DFT results

GeMg2O6Si (R3), V_Ge[0], 40-atom cell, chemical potentials of the pure elements by LDA (remark: doubtful: it includes the strain energy of another functional's geometry) => E_f 11.13 eV